Calculated properties

We ran DD-RSH-CAM on a neutral missing hydrogen atom (v_H) (site 1 of 2) in Rb2H2SeO2Cl4 (Cmc2_1) (supercell of 44 atoms) and found that its calculated largest energy gap near the Fermi level is 5.181 eV, its calculated HOMO-LUMO gap is 5.181 eV, its total spin moment per cell is 1 Bohr magnetons and its largest local spin magnetic moment μ_spin is 0.392 Bohr magnetons.
When Mo5Cr3N8 (P3m1) is calculated with r2SCAN+rVV10, the mean density of states in a window of roughly ±0.4 eV centred on EF is 0.524 states/eV per atom.